Simulation summary

formula & space group & system & functional & remark & result \\
\hline
Na$_{4}$Br$_{3}$Cl & Pm-3m, no. 221 & - & DFT-PBE & - & energy of formation -1.70 eV/atom \\
CrMoSe$_{6}$ & Pm, no. 6 & - & rVV10 & - & lattice constant a 6.009 Å; lattice constant b 7.176 Å; lattice constant c 6.179 Å; density 4.433 g/cm³; mean distance to the nearest neighbour 2.248 Å; β of the conventional cell 119.1 ° \\
Cd$_{2}$MgSeTe$_{2}$ & Cm, no. 8 & +3% uniaxial strain along [010] & r2SCAN+D4 & - & energy relative to the unstrained cell 3.429 meV/atom; uniaxial stress, positive in tension 1.148 GPa \\
Pb2HfTiO6 & I4/m & - & MACE-MPA-0 (machine-learned potential) & without LO-TO splitting & top optical phonon 763 cm-1 \\
fct PtCo & - & spins ferromagnetic & DFT-PBEsol & - & energy of formation -0.07 eV/atom \\
MoWSe$_{4}$ & - & two-dimensional crystal & GLLB-SC & doubtful & mean electron mass 0.47 m_e \\
Cr$_{2}$Cl$_{5}$ & C2/c, no. 15 & - & HSE03 & - & net moment 1.00 μB/atom \\
Au8TeS3Se4 & P3m1 & - & PBE+D3(BJ) & - & energy of formation 0.16 eV/atom \\